Calculated properties

Within r2SCAN+rVV10, 1,3-dimethylimidazol-2-ylidene adsorbed on TiN(111), with a full layer of O in the places of the next N (coverage 1.08 per nm², intact) (remark: an idealized termination; a bond of the surface opens) is found to have a net Bader charge of the adsorbate of 0.23 e and an adsorbate-induced work function change of -3.18 eV.
Within rev-vdW-DF2, [Al(CH$_{3}$CH(CH$_{2}$)CH$_{3}$)3Cl] adsorbed on the Al$_{3}$Sc(111) slab with both Al and Sc in its terminating layer is found to have a net Bader charge of the adsorbate of -0.89 e, a Δφ on adsorption at 2.03 nm² per adsorbate of 0.17 eV and a highest harmonic vibrational frequency of the adsorbate of 3002 cm^-1.
B$_{2}$H$_{6}$ adsorbed on α-cristobalite SiO$_{2}$(101) with 2.4 × 10¹⁴ OSiMe3 and 2.4 × 10¹⁴ OH per cm² (coverage 0.61 × 10¹⁴ cm⁻², molecular state) was studied in r2SCAN+rVV10 (remark: one of several forms of this termination), where its net Bader charge of the adsorbate equals 0.01 e and its ΔE$_{vac}$ on adsorption equals 0.06 eV.
Within rev-vdW-DF2, the cyclo[C(CC)CCC(CH$_{3}$)(O)CHCH] surface species on ruthenium (10$\bar{1}$1) is found to have a net Bader charge of the adsorbate of -1.90 e, a Δφ on adsorption at 1.59 nm² per adsorbate of -0.37 eV and a highest harmonic vibrational frequency of the adsorbate of 3072 cm^-1.
a freestanding WS$_{2}$ monolayer with adsorbed O$_{2}$ (coverage 0.72 × 10¹⁴ cm⁻², molecular state) was studied in r2SCAN+rVV10, where its net Bader charge of the adsorbate equals -0.01 e, its ΔE$_{vac}$ on adsorption equals -0.02 eV and its magnitude of the net Hirshfeld spin moment on the adsorbate equals 1.99 μB.
Within r2SCAN+rVV10, BF3 adsorbed on bare bixbyite Y2O3(111) (coverage 0.52 per nm², intact) is found to have a net Bader charge of the adsorbate of -0.08 e and a ΔE$_{vac}$ on adsorption of 0.56 eV.
Ru(EtCp)2 adsorbed on amorphous Si3N4 with 4.3 NH2 and 4.3 NH per nm² (coverage 0.86 per nm², intact) was studied in r2SCAN+rVV10 (remark: one small patch, and a learned potential made the glass; the surface is metastable, as it has a lower form), where its net Bader charge of the adsorbate equals -0.02 e and its ΔE$_{vac}$ on adsorption equals 0.08 eV.
iPrNH2 adsorbed on bare Cu(111) (coverage 1.14 × 10¹⁴ cm⁻², molecular state) was studied in r2SCAN+rVV10, where its net Bader charge of the adsorbate equals 0.08 e and its adsorbate-induced work function change equals -1.26 eV.
CF2 adsorbed on 4H-SiC(0001), with one OH on each top Si atom (coverage 1.02 per nm², intact) was studied in r2SCAN+rVV10 (remark: an idealized termination; at best metastable, as a reacted form is lower in r2SCAN+rVV10), where its net Bader charge of the adsorbate equals 0.00 e and its ΔE$_{vac}$ on adsorption equals -0.10 eV.
Mo(110) with adsorbed NH$_{2}$ was studied in rev-vdW-DF2, where its net Bader charge of the adsorbate equals -0.51 e, its Δφ on adsorption at 1.12 nm² per adsorbate equals -0.32 eV and its highest harmonic vibrational frequency of the adsorbate equals 3397 cm^-1.
SiCl2F adsorbed on Si-terminated CoSi2(111) was studied in rev-vdW-DF2, where its net Bader charge of the adsorbate equals -0.19 e, its Δφ on adsorption at 1.12 nm² per adsorbate equals 0.56 eV and its highest harmonic vibrational frequency of the adsorbate equals 799 cm^-1.
Within rev-vdW-DF2, W(110) with adsorbed W(C$_{2}$H$_{5}$)F$_{2}$ is found to have a net Bader charge of the adsorbate of -0.69 e, a Δφ on adsorption at 1.14 nm² per adsorbate of 0.24 eV and a highest harmonic vibrational frequency of the adsorbate of 3007 cm^-1.
HfCp2Me2 adsorbed on hydroxylated monoclinic HfO2(-111), with 2.3 terminal OH and 2.3 bridging OH per nm² (coverage 0.76 × 10¹⁴ cm⁻², molecular state) was studied in r2SCAN+rVV10, where its net Bader charge of the adsorbate equals 0.09 e and its ΔE$_{vac}$ on adsorption equals -0.91 eV.
AlEt3 adsorbed on bare monoclinic ZrO2(-111) (coverage 0.75 per nm², intact) was studied in r2SCAN+rVV10, where its net Bader charge of the adsorbate equals 0.11 e and its ΔE$_{vac}$ on adsorption equals 0.01 eV.
N2 adsorbed on Si(100)-(2×1), with one NH2 and one H on each dimer, and every NH2 on the same side of the row (coverage 0.85 per nm², intact) was studied in r2SCAN+rVV10, where its net Bader charge of the adsorbate equals -0.01 e and its ΔE$_{vac}$ on adsorption equals -0.01 eV.
Within rev-vdW-DF2, surface-bound Mo(NH$_{2}$)(HI)I on (001)-oriented, Mo/N-terminated beta-phase Mo$_{2}$N (remark: some starts fell apart, so it may be short-lived) is found to have a net Bader charge of the adsorbate of -0.45 e, a Δφ on adsorption at 1.08 nm² per adsorbate of -0.39 eV and a highest harmonic vibrational frequency of the adsorbate of 3401 cm^-1.
Within rev-vdW-DF2, WBr adsorbed on the Si-terminated (112) surface of tetragonal WSi$_{2}$ is found to have a net Bader charge of the adsorbate of -0.05 e, a Δφ on adsorption at 1.24 nm² per adsorbate of 0.15 eV and a highest harmonic vibrational frequency of the adsorbate of 256 cm^-1.
Within r2SCAN+rVV10, MoF6 adsorbed on a free monolayer of MoS2, with one top S in 16 missing (coverage 0.72 per nm², intact) (remark: the gap nearly closes, so it's sensitive to the cell and method) is found to have a net Bader charge of the adsorbate of -0.16 e and a ΔE$_{vac}$ on adsorption of 0.23 eV.
Within rev-vdW-DF2, BBB adsorbed on Al-terminated Al3Ti(110) (remark: the surface itself rearranges) is found to have a net Bader charge of the adsorbate of -4.05 e, a Δφ on adsorption at 1.4 nm² per adsorbate of 0.04 eV and a highest harmonic vibrational frequency of the adsorbate of 1043 cm^-1.
Within r2SCAN+rVV10, WOCl$_{4}$ on an otherwise clean Ir(111) surface (coverage 0.98 × 10¹⁴ cm⁻², molecular state) (remark: partly dissociated, with a bond stretched by over 18%; at best metastable, as a reacted form is lower in r2SCAN+rVV10) is found to have a net Bader charge of the adsorbate of -0.55 e and an adsorbate-induced work function change of 0.09 eV.
Within r2SCAN+rVV10, Hf(NMe2)4 adsorbed on bare anatase TiO2(101) (coverage 0.52 × 10¹⁴ cm⁻², molecular state) (remark: partly dissociated, with a bond stretched by over 18%) is found to have a net Bader charge of the adsorbate of 0.47 e and a ΔE$_{vac}$ on adsorption of -0.85 eV.
N(CH$_{3}$)$_{2}$ on the Si-terminated PtSi(011) surface (axes b < a < c) was studied in rev-vdW-DF2, where its net Bader charge of the adsorbate equals -0.68 e, its Δφ on adsorption at 1.58 nm² per adsorbate equals -0.39 eV and its highest harmonic vibrational frequency of the adsorbate equals 3008 cm^-1.
Within r2SCAN+rVV10, HCl on the clean WC(0001) surface, W-terminated (coverage 1.14 × 10¹⁴ cm⁻², molecular state) (remark: at best metastable, as a reacted form is lower in r2SCAN+rVV10) is found to have a net Bader charge of the adsorbate of -0.02 e and an adsorbate-induced work function change of -0.59 eV.
Within rev-vdW-DF2, the SiH$_{3}$ adsorbate on the silicon-terminated (111) face of C54-structured TiSi$_{2}$ already covered by 17.6 additional silicon atoms per square nanometer (1.36 nm² surface supercell) (remark: the surface itself rearranges; the layer rearranges into a lower form than its reference; the layer has a lower arrangement that the search missed; the search may have missed a lower arrangement of the layer) is found to have a net Bader charge of the adsorbate of 0.06 e, a change in work function due to adsorption of 0.04 eV and a highest harmonic vibrational frequency of the adsorbate of 2147 cm^-1.
Within rev-vdW-DF2, AlH(N(CH$_{3}$)$_{3}$) on RuAl(100), Al termination is found to have a net Bader charge of the adsorbate of -0.40 e, a Δφ on adsorption at 1.07 nm² per adsorbate of -0.90 eV and a highest harmonic vibrational frequency of the adsorbate of 3036 cm^-1.
Ru(dmbd) adsorbed on Ru/Si-terminated CsCl-type RuSi(110) (dmbd: 2,3-dimethylbutadiene) was studied in rev-vdW-DF2, where its net Bader charge of the adsorbate equals -0.28 e, its Δφ on adsorption at 0.97 nm² per adsorbate equals -0.88 eV and its highest harmonic vibrational frequency of the adsorbate equals 3107 cm^-1.
Ti(OiPr)4 adsorbed on bare α-Al2O3(0001) (coverage 0.73 × 10¹⁴ cm⁻², molecular state) was studied in r2SCAN+rVV10, where its net Bader charge of the adsorbate equals -0.29 e and its ΔE$_{vac}$ on adsorption equals -0.88 eV.
SiH$_{3}$SiH on Si-terminated MnP-type RhSi(011), axes b < a < c was studied in rev-vdW-DF2 (remark: some starts fell apart, so it may be short-lived), where its net Bader charge of the adsorbate equals 0.41 e, its Δφ on adsorption at 1.58 nm² per adsorbate equals -0.03 eV and its highest harmonic vibrational frequency of the adsorbate equals 2093 cm^-1.
SiH$_{3}$ on Si-terminated TaSi$_{2}$(10$\bar{1}$2) was studied in rev-vdW-DF2, where its net Bader charge of the adsorbate equals -0.19 e, its Δφ on adsorption at 1.53 nm² per adsorbate equals -0.16 eV and its highest harmonic vibrational frequency of the adsorbate equals 2159 cm^-1.
SiMe3(NMe2) adsorbed on AlN(0001), with NH2 on three in four of the top Al atoms and NH3 on the rest (coverage 1.00 × 10¹⁴ cm⁻², molecular state) was studied in r2SCAN+rVV10 (remark: the slab has an unscreened polarization field), where its net Bader charge of the adsorbate equals 0.00 e and its ΔE$_{vac}$ on adsorption equals -0.16 eV.
Ta(HF)(NH)F$_{2}$ adsorbed on the N termination of epsilon-TaN(10$\bar{1}$1) was studied in rev-vdW-DF2 (remark: some starts fell apart, so it may be short-lived), where its net Bader charge of the adsorbate equals -0.59 e, its Δφ on adsorption at 1.12 nm² per adsorbate equals -0.46 eV and its highest harmonic vibrational frequency of the adsorbate equals 3613 cm^-1.
Within rev-vdW-DF2, CH3N(CH2)CH3 adsorbed on Al-terminated γ-TiAl(110) is found to have a net Bader charge of the adsorbate of -0.83 e, a Δφ on adsorption at 1.37 nm² per adsorbate of -0.54 eV and a highest harmonic vibrational frequency of the adsorbate of 3022 cm^-1.